| Crystal | Symmetry | Theory | E_mix (ref. CdIn2SiAs4 and CdGa2SiAs4, both I-42m) [meV per atom] |
|---|---|---|---|
| CdInGaSiAs4 | I-4 | vdW-DF3-opt2 | -1.506 |